DFT results

crystal & system & functional & remark & q(E$_F$ = E$_{VBM}$), a-In$_2$O$_3$ [e] & charge state of lowest formation energy at the conduction band minimum of amorphous In$_2$O$_3$ [e] \\
\hline
N on O's site with added F near the interface of amorphous HfO2 on amorphous In2O3 & 2.3 Å into the amorphous In2O3 from interface 1 & HISS & one site in one model; shallow levels aren't counted; includes a wider rearrangement of the stack & 6 & 3 \\